Computed values

1. ZrPtSi2 in Cmcm, #63: r2SCAN formation enthalpy -0.89 eV atom⁻¹
2. Ac2NiOsO8 in P-1, #2: r2SCAN+U formation enthalpy -2.22 eV atom⁻¹
3. Mo3CoPtN in P213, #198: r2SCAN formation enthalpy -0.33 eV atom⁻¹
4. Sc12HfAl3 in P4/mmm: r2SCAN formation enthalpy -0.16 eV atom⁻¹
5. NaFeCoAs2 in I-4m2: r2SCAN formation enthalpy -0.29 eV atom⁻¹
6. BaGa3Cr9O19 in P63mc, #186: r2SCAN+U formation enthalpy -2.41 eV atom⁻¹
7. Ba2Cu2FeO6 in C2/m, #12: r2SCAN+U formation enthalpy -1.70 eV atom⁻¹
8. Mg2IrAl in P63/mmc: r2SCAN formation enthalpy -0.56 eV atom⁻¹
9. C14H14CoO7 in C2/c: r2SCAN+rVV10 formation enthalpy -0.49 eV atom⁻¹
10. Sc2HfZnN in P4/mmm: r2SCAN formation enthalpy -1.02 eV atom⁻¹
11. Ba12Sb5P2 in C2/m, #12: r2SCAN+rVV10 formation enthalpy -1.13 eV atom⁻¹
12. Nb2CrPd9 in P4/mmm, #123: r2SCAN formation enthalpy -0.34 eV atom⁻¹
13. Sr10CuFe4O20 in I4/m, #87: r2SCAN+U formation enthalpy -2.44 eV atom⁻¹
14. K3Y3MnS8 in R-3m, #166: r2SCAN+rVV10 formation enthalpy -1.84 eV atom⁻¹
15. Ca2AuGa2 in C2/m: r2SCAN formation enthalpy -0.66 eV atom⁻¹
16. CeRhIrGe2 in P4/nmm, #129: r2SCAN formation enthalpy -0.90 eV atom⁻¹